Calculated properties

- AuCaGa (#12): r²SCAN formation energy -0.74 eV per atom
- Cd<sub>7</sub>HgO<sub>8</sub> (#65): rev-vdW-DF2 formation energy -1.06 eV per atom
- S<sub>3</sub>Te<sub>5</sub>W<sub>4</sub> (#8): PET-OMat-S (machine-learned potential) (remark: doubtful: it includes the strain energy of another functional's geometry) formation energy -0.32 eV per atom
- Ca<sub>3</sub>Ni<sub>2</sub>Sn<sub>4</sub> (#12): HSE06 (remark: doubtful: it includes the strain energy of another functional's geometry) formation energy -0.52 eV per atom
- FeSSe (#198): HSE06 formation energy -0.32 eV per atom
- Co<sub>3</sub>Ge<sub>2</sub>Ru<sub>3</sub>Si (#189): HSE06 (remark: doubtful: it relaxed to a cell whose proportions differ from the given one's by over 8%) formation energy -0.36 eV per atom
- Ag<sub>4</sub>AuBiSbSn (#24): PBEsol formation energy 0.06 eV per atom
- Y6Ni3PtAg6 (P-6): PBEsol formation energy -0.45 eV per atom
- Ca<sub>2</sub>Cu<sub>2</sub>Ga (#15): r²SCAN+D3(BJ) formation energy -0.28 eV per atom
- AuBi<sub>2</sub>In<sub>8</sub> (#12): HSE06 (remark: doubtful: it includes the strain energy of another functional's geometry) formation energy -0.02 eV per atom
- Ag<sub>2</sub>AsS<sub>4</sub>Zn (#82): HSE06 (remark: doubtful: it includes the strain energy of another functional's geometry) formation energy -0.22 eV per atom
- CHfN<sub>4</sub>Zr<sub>4</sub> (#44): r²SCAN+SOC (remark: doubtful: it includes the strain energy of another functional's geometry) formation energy -1.79 eV per atom
- Ni<sub>6</sub>SbTe<sub>2</sub> (#107): BEEF-vdW (remark: doubtful: it includes the strain energy of another functional's geometry) formation energy -0.15 eV per atom
- Ba<sub>3</sub>MnN<sub>3</sub> (#176): HSE06 (remark: doubtful: it includes the strain energy of another functional's geometry) formation energy -0.48 eV per atom
- Ta3TiC2Sn2 (P3m1): r²SCAN formation energy -0.52 eV per atom
- AgCCa<sub>2</sub> (#63): vdW-DF3-opt2 (remark: doubtful: it includes the strain energy of another functional's geometry) formation energy 0.14 eV per atom
- Ag<sub>3</sub>Ca<sub>3</sub>PSb<sub>2</sub> (#189): BEEF-vdW formation energy -0.67 eV per atom
- VAu3 (P4/nmm): SevenNet-l3i5 (machine-learned potential) (remark: doubtful: it relaxed to a cell whose proportions differ from the given one's by over 8%) formation energy 0.01 eV per atom
- CuCoAl (P-62m): r²SCAN formation energy -0.11 eV per atom
- AgGaSTe (#9): MACE-MPA-0 (machine-learned potential) formation energy -0.39 eV per atom
- MgPb<sub>4</sub>Se<sub>5</sub> (#12): SCAN+rVV10 (remark: doubtful: it includes the strain energy of another functional's geometry) formation energy -0.71 eV per atom
- Ru<sub>3</sub>Ti<sub>4</sub> (#148): GAM (remark: doubtful: it includes the strain energy of another functional's geometry) formation energy -0.56 eV per atom
- HfTe<sub>6</sub>Ti (#1): HSE06+D3(BJ) (remark: doubtful: it includes the strain energy of another functional's geometry) formation energy -0.62 eV per atom
- Co<sub>2</sub>IrNi (#123): r²SCAN formation energy -0.02 eV per atom
- GeSc<sub>4</sub>SiZn<sub>6</sub> (#42): LDA formation energy -0.53 eV per atom
- AlCo<sub>2</sub>Ir (#123): PBEsol formation energy -0.21 eV per atom
- C<sub>5</sub>Si<sub>4</sub>W (#160): AM05 (remark: doubtful: it includes the strain energy of another functional's geometry) formation energy -0.01 eV per atom
- FSeTl<sub>3</sub> (#11): r²SCAN formation energy -0.98 eV per atom
- Ge<sub>3</sub>PdSc<sub>3</sub> (#12): MACE-MPA-0 (machine-learned potential) formation energy -0.86 eV per atom
- MgSSc<sub>3</sub> (#221): r²SCAN formation energy -0.82 eV per atom
- Ir4Al (I4/m): LDA (remark: doubtful: it includes the strain energy of another functional's geometry) formation energy -0.28 eV per atom
- AgScSrTe<sub>3</sub> (#63): PBEsol formation energy -1.10 eV per atom